Computed values

Formula, Symmetry, Functional, Result
La6OsBi2, No. 189, r²SCAN+rVV10, net spin moment 0.44 μB per atom
Fe4NiP, No. 63, DFT (r2SCAN), ΔE_f -0.12 eV per atom
NaCrP2S6, P2/c, DFT (PBE), crystal density 2.20 g/cm³; decomposition energy (negative if stable) 9 meV per atom; cohesion energy 3.62 eV per atom
Ca2MnOsO6, No. 14, r²SCAN+U, crystal density 6.15 g/cm³; decomposition energy (negative if stable) -35 meV per atom
RhAsO4, I41md, r²SCAN+rVV10, net spin moment 0.00 μB per atom
TaNiB, No. 63, DFT (PBE), net spin moment 0.00 μB per atom
K3CrO4, Fmm2, r²SCAN+U, ΔE_f -1.96 eV per atom
VNi8, No. 139, DFT (PBE), shear modulus G 92 GPa; Young's modulus E 241 GPa
CeIr6Sb, Fm-3m, DFT (r2SCAN), net spin moment 0.00 μB per atom
U3Co2Si7, Cmmm, DFT (PBEsol), f-electron excitation energy to the unoccupied bands in the Hubbard-I approximation 3.2 eV
Ca3SnI8, No. 166, r²SCAN+rVV10, net spin moment 0.00 μB per atom
Fr2NbOF5, No. 107, r²SCAN+rVV10, ΔE_f -3.25 eV per atom